Calculated properties

- PtRh3Sn2 [Pmc2_1, no. 26]: r2SCAN unscreened plasma energy of free electrons 2.81 eV, least unscreened plasma energy over polarisations 2.45 eV, lowest plasmon 19.68 eV, plasmonic quality −ε1/ε2 at 633 nm 0.14, sunlight absorbed by an opaque piece 41 %, daylight through a 10 nm film 24 %